DFT results

| Crystal | Symmetry | Case | Functional | Formation energy E_f [eV] |
|---|---|---|---|---|
| Zn5Mg2O7 | No. 160 | neutral lithium interstitial, relative to the pure elements, supercell of 42 atoms | SevenNet-0+D3(BJ) (machine-learned potential) | -0.55 |